First-principles data

* BaCaHg2Ge2 [P-3m1], 1 + 1 superlattice: PBEsol+D3(BJ) calculated E_g 0.0 eV
* TiNbC [P-3m1], 2 + 2 superlattice: RPA@r²SCAN heat of formation -0.6 eV/atom
* ordered NbMo2.5W2.5 [P2/m, No. 10], m/n superlattice, m = 1, n = 1: PET-OMat-S (machine-learned potential) heat of formation -0.1 eV/atom
* rutile SnO2: SCAN calculated E_g 1.7 eV; vs experiment: band gap = 3.6 eV (bulk)
* ordered TiSi0.5Ge0.5 [P21/c, No. 14], m/n superlattice, m = 2, n = 2: PBEsol+DMFT largest persistent d-electron local moment in the paramagnet 0.065 μB, largest instantaneous d-shell magnetic moment 1.643 μB, effective mass enhancement 1.149
* CoAlGe [P4/nmm, No. 129]: WC net magnetic moment μ 0.1 Bohr magnetons per atom
* Sr2Mg2BiSb [P4/nmm, No. 129], m/n superlattice, m = 2, n = 2: PET-OMat-S (machine-learned potential) heat of formation -0.7 eV/atom
* rock-salt ZrC [Fm-3m, No. 225]: HSE06 calculated E_g 0.0 eV
* CsScTe2 [R-3m, No. 166]: r2SCAN heat of formation -1.5 eV/atom
* MnNiSe2 [P-4m2, No. 115]: r²SCAN+rVV10 heat of formation -0.3 eV/atom
* ordered Pd2AgZn0.5Hg0.5 [Pmmm, No. 47], m/n superlattice, m = 3, n = 3: SOGGA11 DOS near E_F (about ±0.4 eV) 0.276 states/eV per atom
* ordered Hf0.5Zr0.5RhPdAg [Pmmm, No. 47], m/n superlattice, m = 1, n = 1: r2SCAN density 11.62 g/cm³, average distance from each atom to its closest neighbor 2.741 Å, unit-cell parameter a 4.047 Å, unit cell dimension b 4.297 Å, unit-cell parameter c 7.429 Å, average distance from Zr to its 12 nearest neighbors 2.853 Å
* Y4PdPtAl2 [Pmm2], 1 + 1 superlattice: HSE06 (remark: doubtful: it includes the strain energy of another functional's geometry) heat of formation -0.9 eV/atom
* Cr3Mo3Si2 [R32, No. 155], m/n superlattice, m = 1, n = 1: r2SCAN cell volume per atom 13 Å3/atom
* ScAlO3 [Pm-3m, No. 221]: r2SCAN conduction-band effective mass 0.64 m_0
* Sc2NiPd [P4/mmm], 1 + 1 superlattice: PBEsol density 6.471 g/cm³, average distance from each atom to its closest neighbor 2.750 Å, unit-cell parameter a 3.168 Å, unit-cell parameter c 6.521 Å, average distance from Pd to its 8 nearest neighbors 2.814 Å, average distance from Ni to its 8 nearest neighbors 2.728 Å
* ordered HfTaIn0.5Ga0.5 [P2/m, No. 10], m/n superlattice, m = 1, n = 1: PBEsol DOS near E_F (about ±0.4 eV) 0.684 states/eV per atom
* Mn2AlIn [P4/mmm]: rVV10 heat of formation 0.1 eV/atom
* Cu2PdAuSn2 [I4mm, No. 107], m/n superlattice, m = 1, n = 1: optB88-vdW (remark: doubtful: it includes the strain energy of another functional's geometry) heat of formation -0.2 eV/atom
* BaSr2TeSeS [P1, No. 1], m/n superlattice, m = 2, n = 2: HSE06 average distance from Se to its 6 nearest neighbors 3.230 Å
* Li2TiCrSe4 [P2/m, No. 10]: r2SCAN DOS near E_F (about ±0.4 eV) 0.321 states/eV per atom, spin polarisation near the Fermi level 96.21 %, maximum local spin moment 3.296 μB
* Au2InSn [P-6m2, No. 187], m/n superlattice, m = 3, n = 3: r2SCAN DOS near E_F (about ±0.4 eV) 0.340 states/eV per atom
* PbSeS [P4/mbm, No. 127], m/n superlattice, m = 1, n = 1: r2SCAN density 6.893 g/cm³, average distance from each atom to its closest neighbor 2.529 Å, unit-cell parameter a 6.323 Å, unit-cell parameter c 7.670 Å, average distance between each Se atom and its closest neighbour 2.374 Å, average distance between each S atom and its closest neighbour 2.083 Å
* Ba4Cu3Ag3 [P21/m, No. 11], m/n superlattice, m = 2, n = 2: r2SCAN DOS near E_F (about ±0.4 eV) 0.527 states/eV per atom